Computed values

crystal	space group	method	result
Zr5GaSi3 (zirconium gallium silicide)	#193	r2SCAN	mean atoms-in-molecules (AIM) charge on Zr 1.23 e; mean atoms-in-molecules (AIM) charge on Ga -1.02 e; mean atoms-in-molecules (AIM) charge on Si -1.71 e
CaScBO4	#11	r2SCAN	mean atoms-in-molecules (AIM) charge on Ca 1.62 e; mean atoms-in-molecules (AIM) charge on Sc 2.08 e; mean atoms-in-molecules (AIM) charge on B 2.41 e; mean atoms-in-molecules (AIM) charge on O -1.53 e
Ba2AlTaO6 (barium aluminum tantalum oxide)	#166	r2SCAN	mean atoms-in-molecules (AIM) charge on Ba 1.60 e; mean atoms-in-molecules (AIM) charge on Al 2.58 e; mean atoms-in-molecules (AIM) charge on Ta 2.92 e; mean atoms-in-molecules (AIM) charge on O -1.45 e
Nb2MoGa2	P4/mbm	r2SCAN	mean atoms-in-molecules (AIM) charge on Nb 0.92 e; mean atoms-in-molecules (AIM) charge on Mo -0.09 e; mean atoms-in-molecules (AIM) charge on Ga -0.88 e